First-principles data

r2SCAN on HSE06 geometries run on GaN, Fe-on-Ga substitution complexed with a N interstitial, charge 0, spin 2, about Cs symmetry, nucleus: Ga with 4 N at 1.94 to 1.96 Å, 3.16 Å from the atom with the most spin, mean of 2 alike finished: quadrupole coupling eQVzz/h of ⁶⁹Ga = -4.50 MHz, net spin on the atom (in its Voronoi cell) = 0.010 electrons
HSE06 hybrid DFT run on β-Ga2O3 (C2/m), C on O's site next to Mg on Ga's site, charge 0, spin 1/2, on the O site with 3 Ga at a mean 1.91 Å and the Ga site with 6 O at a mean 2.00 Å, about C1 symmetry, nucleus: Ga with 5 O at 1.97 to 2.08 Å and 1 C at 2.02 Å, 2.02 Å from the atom with the most spin finished: quadrupole coupling eQVzz/h of ⁶⁹Ga = -31.4 MHz, field-gradient asymmetry η = 0.28, net spin on the atom (in its Voronoi cell) = 0.009 electrons, net s spin on the atom (in its PAW sphere) = -0.002 electrons, net p spin on the atom (in its PAW sphere) = 0.001 electrons, net d spin on the atom (in its PAW sphere) = 0.006 electrons